Computed values

Formula & System & Functional & Remark & Valence band offset relative to the wurtzite phase (anion-aligned) [eV] & CBO with respect to the wurtzite phase (anion-aligned, positive if higher than in wurtzite) [eV] \\
\hline
cubic zinc-blende Al$_{0.75}$Sc$_{0.25}$N with 4.17% of the cations substituted by Mg and 4.17% by Si & zero pressure, one Al$_{32}$Sc$_{12}$Si$_2$Mg$_2$N$_{48}$ SQS & HSE06 on r2SCAN+rVV10 geometries & not checked against measurements & 0.13 & -0.59 \\
Sr/Hf co-doped rocksalt AlN with 12.5% Sr and 12.5% Hf on the cation sites & zero pressure, one Al$_{36}$Sr$_6$Hf$_6$N$_{48}$ SQS & HSE06 on r2SCAN+rVV10 geometries & not checked against measurements & -0.57 & 0.21 \\
AlN in the NaCl (B1) structure containing 8.33% antimony on the metal sites & zero pressure, one Al$_{44}$Sb$_4$N$_{48}$ SQS & HSE06 on r2SCAN+rVV10 geometries & not checked against measurements & 0.28 & 0.92 \\
layered hexagonal ZnO co-doped with 4.17 cat% Na and 4.17 cat% Ga, held flat & zero pressure, one Zn$_{44}$Na$_2$Ga$_2$O$_{48}$ SQS & HSE06 on r2SCAN+rVV10 geometries & not checked against measurements & -0.03 & 0.04 \\